Q: What does r²SCAN give for Al at the coincidence interface of Mo(110) with Ti-terminated TiN(111) (one solute atom per 0.98 nm², matched at 14:13 surface cells, rotated by 0.8°, TiN strained by 0.2% and -2.7%) (remark: not checked against measurements; an idealized interface, with no sites tried inside the TiN)?
A: The free-surface segregation energy from a substitutional site in bulk Mo (negative if bound) (solute on the Mo fracture surface) is -0.78 eV.

Task: estimate the r²SCAN result for Mn segregant at the coincidence interface between Mo(110) and β-Si3N4(0001) (1 solute per 1.05 nm², 15:2 surface unit cell match, twist angle 19.5°, Si3N4 strain 3.6% and 1.5%) (remark: not checked against measurements; an idealized interface, with no sites tried inside the Si3N4; the fracture surfaces are metastable).
Answer: free-surface segregation energy from a substitutional site in bulk Mo (negative if bound) (solute on the Mo fracture surface) -0.66 eV

Q: What does r²SCAN give for Cl at the coincidence interface of Mo(110) with Ru(0001) (one solute atom per 1.05 nm², matched at 15:16 surface cells, rotated by 24.7°, Ru strained by 3% and 0.9%) (remark: not checked against measurements; an idealized interface, with no sites tried inside the Ru)?
A: The free-surface segregation energy from a substitutional site in bulk Mo (negative if bound) (solute on the Ru fracture surface) is -5.90 eV.

Q: What does r²SCAN give for silicon solute at the Σ5 (210)[001] coincidence-site-lattice symmetric tilt boundary in bcc molybdenum (1 solute atom per 0.89 nm²) (remark: not checked against measurements)?
A: The free-surface segregation energy from a substitutional site in bulk Mo (negative if bound) (solute at its most stable site on either fracture surface) is -1.77 eV.

Task: estimate the r²SCAN result for phosphorus at the coincidence-lattice interface between Mo(110) and the Si-terminated (111) face of cubic 3C-SiC (1 solute per 0.84 nm², 6:5 surface unit cell match, twist angle 19.5°, SiC strain 2.3% and 0.2%) (remark: not checked against measurements; an idealized interface, with no sites tried inside the SiC; includes a transfer of charge that parted faces wouldn't have).
Answer: free-surface segregation energy from a substitutional site in bulk Mo (negative if bound) (solute on the SiC fracture surface) -2.05 eV

Q: What does r²SCAN give for nickel at the coincidence-lattice interface of molybdenum (110) with the oxygen-terminated (0001) face of α-quartz SiO2 (1 solute per 1.19 nm², 17:6 surface unit cell match, twist angle 4.7°, SiO2 strain -0.9% and -4.3%) (remark: not checked against measurements; an idealized interface, with no sites tried inside the SiO2; the partner has distorted; the conductor would break within itself first; the fracture surfaces are metastable; the bare oxygen-rich face may have a lower form)?
A: The free-surface segregation energy from a substitutional site in bulk Mo (negative if bound) (solute on the Mo fracture surface) is -2.32 eV.

Q: What does r²SCAN give for Al at the Mo(110)/TaN(0001) coincidence interface with Ta-terminated WC-type TaN (1 solute per 1.05 nm², 15:14 surface unit cell match, twist angle 0.4°, TaN strain 1.4% and -0.7%) (remark: not checked against measurements; an idealized interface, with no sites tried inside the TaN; the host has moments that may be an artifact)?
A: The free-surface segregation energy from a substitutional site in bulk Mo (negative if bound) (solute on the Mo fracture surface) is -0.80 eV.